## LaSc5Zn4 (space group P4/mmm), (110) surface, 9.4 Å film
BEEF-vdW results
density of states within about 0.2 eV of the Fermi level: 1.327 states/eV per atom

## Ru$_{2}$Co$_{3}$Ni intermetallic (space group P3m1), (11$\bar{2}$0) surface plane, 6.5 Å thick layer
HSE06 hybrid DFT results
remark: doubtful: the cells may be in different spin or electronic states, so their differences needn't come from the stated change
density of states within about 0.2 eV of the Fermi level: 0.348 states/eV per atom
spin polarisation near the Fermi level: 14.16 %

## tantalum boride (Ta$_{3}$B$_{2}$) (space group P4/mbm), (101) surface plane, 4.3 Å thick layer
DFT (PBEsol) results
density of states within about 0.2 eV of the Fermi level: 0.667 states/eV per atom

## vanadium cobalt nickel silicide (VCo$_{2}$NiSi$_{5}$) (space group Imm2), (100) surface plane, 7.5 Å thick layer
v2-sregTM results
density of states within about 0.2 eV of the Fermi level: 0.382 states/eV per atom

## NpPd2Ge2 (space group I4/mmm), (100) surface, 4.1 Å film
DFT (PBEsol) results
density of states within about 0.2 eV of the Fermi level: 1.650 states/eV per atom
spin polarisation near the Fermi level: 60.65 %
largest spin moment on one atom: 3.720 μB

## Ti4Mo3, (10-11) film, about 11 Å thick ({433} on the underlying cubic axes)
DFT-LDA results
density of states within about 0.2 eV of the Fermi level: 1.542 states/eV per atom

## HfZr$_{2}$Se$_{3}$Te$_{3}$ (space group Cm), ultrathin sheet, layer count 2
rVV10 results
density of states within about 0.2 eV of the Fermi level: 0.229 states/eV per atom

## Nb5W3 (space group P4/mmm), (110) surface, 11.4 Å film
HSE06 hybrid DFT results
density of states within about 0.2 eV of the Fermi level: 0.713 states/eV per atom

## barium iron selenide (BaFe$_{2}$Se$_{4}$) (space group I4/m), (100) surface plane, 3.8 Å thick layer
r2SCAN meta-GGA results
density of states within about 0.2 eV of the Fermi level: 0.362 states/eV per atom
spin polarisation near the Fermi level: 61.41 %
largest spin moment on one atom: 2.743 μB

## CaZn2GaSi (space group I-4m2), (100) surface, 6.0 Å film
HSE06 hybrid DFT results
remark: doubtful
density of states within about 0.2 eV of the Fermi level: 0.301 states/eV per atom

## ZrNiGe (space group Pnma), (100) surface, 6.5 Å film
DFT (PBEsol) results
density of states within about 0.2 eV of the Fermi level: 0.703 states/eV per atom

## CoPtNi2Al4 (space group P4mm), (110) surface, 8.1 Å film
r2SCAN meta-GGA results
density of states within about 0.2 eV of the Fermi level: 0.359 states/eV per atom
spin polarisation near the Fermi level: -8.18 %
largest spin moment on one atom: 1.301 μB

## ordered Ca$_{3}$Ga$_{0.5}$Al$_{0.5}$(100) surface (space group I4/mmm), 10.5 Å thick layer
HSE06 hybrid DFT results
density of states within about 0.2 eV of the Fermi level: 0.608 states/eV per atom

## Pd$_{3}$AuSn intermetallic (space group C2/c), (001) surface plane, 6.9 Å thick layer
r2SCAN meta-GGA results
density of states within about 0.2 eV of the Fermi level: 0.460 states/eV per atom

## Ta$_{3}$W$_{2}$Mo intermetallic (space group P3m1)
r2SCAN meta-GGA results
density of states within about 0.2 eV of the Fermi level: 0.823 states/eV per atom

## Ca$_{5}$Zn$_{4}$Ga intermetallic (space group P4/mmm), (101) surface plane, 10.6 Å thick layer
N12 results
density of states within about 0.2 eV of the Fermi level: 0.611 states/eV per atom